{"formula": "second transition state in the aqueous cleavage of the Si-O bond of Si(CH3)(OH)2-OSiH3 (a cluster model of a low-k organosilicate) by NH3", "case": "3 further explicit waters, etchant at 1 mol/L, associative path; at this point: Si-O breaks", "xc": "ωB97M-V/SMD//B3LYP-D4", "Wiberg bond order (WBO) of the silicon–oxygen bond to the leaving group": 0.12, "IAO partial charge of the central Si [e]": 1.80, "IAO charge on the leaving O [e]": -1.04}
{"formula": "amorphous HfO2 with 6.7 OH/nm²", "case": "reaction HfCl4 → HfCl3* + Cl* at a full inhibitor layer of benzenethiol (bound by PhSH + OH* → C6H5S* + H2O; 4.2 per nm²), less one molecule per cell,, A = 1.19 nm², P = 10 Pa", "xc": "transition-state theory on optB88-vdW//r2SCAN+rVV10", "remark": "not checked against measurements; one patch of a glass that a learned potential made; the top may be a constrained point on the way into the layer; with estimated vibrations", "log10 of the surface reaction rate constant relative to the adsorbed state, k in s⁻¹, T = 250 °C": 4.9}
{"formula": "copper interstitial in amorphous InGaZnO4", "case": "cell average, taking the minimum-energy configuration from each cell", "xc": "HSE06 on r2SCAN geometries", "remark": "not checked against measurements; a learned potential made the glass", "trap level Et − Ev (2+/+) [eV]": 2.11}
{"formula": "clean Si(001)-2×1, calculated in a cell of four dimers", "case": "neutral C atom on Si's site, 1.18 nm² cell", "xc": "r2SCAN+rVV10", "remark": "its k-points omit Γ, so the gap may be too wide", "highest occupied level of the slab (with C in the top atomic layer, relative to vacuum) [eV]": -5.20, "lowest unoccupied level of the slab (with C in the top atomic layer, relative to vacuum) [eV]": -4.76, "highest occupied level of the slab (with C in the second atomic layer, relative to vacuum) [eV]": -5.25, "lowest unoccupied level of the slab (with C in the second atomic layer, relative to vacuum) [eV]": -4.98}
{"formula": "SiH3 adsorbed on Ru(10-15)", "xc": "rev-vdW-DF2", "remark": "this method missed its lab check; some starts fell apart, so it may be short-lived", "energy of formation from SiH4(g) and H2(g) [eV]": -2.43}
{"formula": "gas-phase reaction Si(OCH3)3(CH2CH2CH3) + SiF(OH)(OSiH3)2 → Si(OCH3)2(CH2CH2CH3)(OSiF(OSiH3)2) + CH3OH", "case": "second reactant: a molecular model of a silanol beside a fluoride; surface modeled: silica", "xc": "ωB97X-D3(BJ)", "d(Si–O) of the new bond in the first product [Å]": 1.64, "Mayer bond index for the Si-O bond formed in the first product": 1.12, "q_Hirshfeld(Si) at the reaction site in the first product [e]": 0.53, "r_H–O (new bond in product 2) [Å]": 0.96, "MBO(H–O) for the new bond in the second product": 0.98}
{"formula": "diamond cubic Si", "sg": "Fd-3m", "case": "Mg on Si's site, charge 0, spin 1, about C3v symmetry", "xc": "DD-PBE0 on HSE06 geometries", "spin population summed over all Mg atoms [electrons]": 0.20, "spin population summed over all Si atoms [electrons]": 1.80}
{"formula": "N vacancy in a stack of orthorhombic Hf0.5Zr0.5O2 between TiN(111) electrodes", "case": "6-fold Ti-coordinated site in the electrode, 1.2 Å from interface 1, 6.3×10¹³ cm⁻²", "xc": "r2SCAN", "remark": "one site in one model; the oxide holds a little charge at the Fermi level; only its sign was checked against measurements", "change in electron barrier height, ΔΦB,n (positive = higher EWF) [eV]": 0.00}
{"formula": "the reaction MoO(PhEt)* → MoO* + PhEt* on Mo(111)", "case": "PhEt: ethylbenzene", "xc": "optB88-vdW//rev-vdW-DF2", "remark": "the same calculation in rev-vdW-DF2 missed its lab check", "reaction barrier measured from the adsorbed reactant [eV]": 0.72}
{"formula": "CsCl-type RuSi", "sg": "Pm-3m", "xc": "RPBE", "unit-cell parameter a [Å]": 2.950, "experiment": "a = 2.909 Å (CsCl type)"}
{"formula": "reaction of [La(H2O)9]³⁺ with C2H4NO2⁻ in water to give [La(C2H4NO2)(H2O)8]²⁺ and H2O", "case": "ligand, in any protonation state: glycinate", "xc": "ωB97M-V/C-PCM//B3LYP-D4 with no outer waters", "remark": "the same calculation in ωB97M-V/SMD missed its lab check", "log₁₀ K_bind (25 °C)": 12.6}
{"formula": "Ta_W in free-standing monolayer 2H-WTe2", "xc": "r2SCAN+rVV10", "remark": "not checked against measurements", "E_form (neutral) relative to body-centered cubic Ta and W [eV]": -0.86}
{"formula": "a-Si3N4 slab terminated by NH2 (4.3 nm⁻²) and NH (4.3 nm⁻²)", "case": "HfCl4 adsorbed on a full inhibitor layer of hexafluoroacetylacetone (enol) (bound by Hhfac + NH2* → C5HO2F6* + NH3; 1.7 per nm²), A = 1.16 nm², P = 10 Pa", "xc": "transition-state theory on HSE06-D3(BJ)//r2SCAN+rVV10", "remark": "not checked against measurements; one patch of a glass that a learned potential made; the slab has a lower form; with estimated vibrations", "log10 of the equilibrium fractional coverage by the intact molecule at 250 °C, ignoring reactions": -6.6}
{"formula": "an isolated pair of neutral Se and Cs atoms", "case": "lowest electronic state found", "xc": "scalar-relativistic r2SCAN", "energy of the second-lowest electron configuration found relative to the lowest at r = 0.3 Å [eV]": 0.01, "energy of the second-lowest electron configuration found relative to the lowest at r = 0.5 Å [eV]": 0.20, "energy of the second-lowest electron configuration found relative to the lowest at r = 0.7 Å [eV]": 0.50, "energy of the second-lowest electron configuration found relative to the lowest at r = 1.1 Å [eV]": 0.67, "energy of the second-lowest electron configuration found relative to the lowest at r = 1.2 Å [eV]": 0.24, "energy of the second-lowest electron configuration found relative to the lowest at r = 1.3 Å [eV]": 0.18}
{"formula": "IrSi", "sg": "Pnma", "case": "O diffusing interstitially, highest saddle point for 3D diffusion, O coordinated by 1 Si and 1 Ir, host Si displaced from lattice sites", "xc": "r2SCAN", "partial charge on oxygen from Bader analysis [e]": -1.35, "QTAIM atomic basin volume of O [Å^3]": 10.2}
{"formula": "aqueous cleavage of the Si-N bond of SiF-NH at a corner of the cage Si4(NH)6, whose other corners bear H (a cluster model of silicon nitride) by acid hydrolysis with H3O⁺", "case": "1 M etchant, 3 more waters treated explicitly, associative channel", "xc": "PBE0-D3(BJ)/SMD//B3LYP-D4", "remark": "this method missed its lab check; ωB97M-V's Si-N barriers are far below those from measured etch rates", "overall free-energy barrier ΔG‡ (25 °C, largest climb from the reactants or any earlier minimum) [kJ mol⁻¹]": 20.4, "lg(k/s⁻¹) per bond from Eyring theory at 25 °C and c(etchant) = 1 mol/L": 9.2}
{"formula": "transition state of the gas-phase reaction Ti(N(CH3)2)4 + cyclo[NHSiH2NHSiH2] → Ti(cyclo[NSiH2NHSiH2])(N(CH3)2)3 + HN(CH3)2", "case": "singlet path; second reactant: a molecular model of a silazane ring of two Si; surface modeled: silicon nitride", "xc": "ωB97X-D3(BJ)", "bond-forming H···N distance [Å]": 1.36, "Mayer bond order of the developing hydrogen–nitrogen bond": 0.36}
{"formula": "SiH3I adsorbed on Si-terminated ZrSi2(021) (axes c < a < b)", "xc": "r2SCAN+rVV10//rev-vdW-DF2", "remark": "the same calculation in rev-vdW-DF2 missed its lab check on binding energies", "harmonic ΔG_ads at 200 °C, 10 Pa [eV]": 0.66, "harmonic ΔG_ads at 300 °C, 10 Pa [eV]": 0.90, "harmonic ΔG_ads at 400 °C, 10 Pa [eV]": 1.14}
{"formula": "(30-35) TB in WC-type TaN", "xc": "RPBE", "remark": "not checked against measurements; a lower structure may exist", "work of separation [J/m^2]": 3.59}
{"formula": "isolated Sn atom on free-standing monolayer 1H-MoS2 with one ring bounded by three vacant S columns", "xc": "rev-vdW-DF2 on r2SCAN+rVV10 geometries", "remark": "the same calculation in r2SCAN+rVV10 missed its lab check", "Eb at the lowest-energy site, relative to the free atom (positive = bound) [eV]": 4.75, "saddle-point energy for passing through, measured from the free-atom limit [eV]": -2.54, "energy relative to an adatom on the pristine sheet at its deepest site [eV]": -3.54, "energy of the penetration transition state referenced to the adatom on the pristine sheet [eV]": -1.33}
{"formula": "gaseous Al(iBu)Cl2⁺", "case": "doublet, cation of: dichloro(isobutyl)aluminium", "xc": "ωB97X-D3(BJ)", "ZPVE [eV]": 3.355}
{"formula": "interstitial O in non-crystalline In2O3", "case": "EF = Ec, μ = ½E(O2), O_a–O_b peroxo species when q = 0, r(O_a–In) = 2.13, 2.21 Å, r(O_b–In) = 2.18, 2.28 Å", "xc": "HISS", "remark": "a learned potential made the glass; not checked against measurements, and a related check on crystals missed; one site in one model", "formation energy in charge state 0 [eV]": 0.52, "formation energy in charge state -2 [eV]": -1.01}
{"formula": "gaseous C2H5Br", "case": "name: bromoethane", "xc": "CCSD(T)//ωB97X-D3(BJ)", "remark": "not checked against measurements", "adiabatic electron affinity EA_ad (anion fragments into a weakly bound complex) [eV]": 0.50, "vertical detachment energy (VDE) of the anion as a loosely bound fragment complex [eV]": 3.45}
{"formula": "Ge(100)-(2×1), with one H on each dimer atom", "case": "etch step (*Ge)2(*GeH)GeH + HCl(g) → (*Ge)(*GeH)GeHCl + *GeH (HCl breaking the Ge-Ge back bond), 1.28 nm² cell", "xc": "RPBE//r2SCAN+rVV10", "remark": "r2SCAN+rVV10 missed its lab check on barriers; a lower path may exist", "activation barrier relative to the adsorbed reactants [eV]": 1.61, "relative TS energy (separated reactants = 0) [eV]": 1.76, "reverse barrier [eV]": 1.21, "overall activation barrier ΔE‡ (largest uphill difference between any state and a subsequent one) [eV]": 1.76}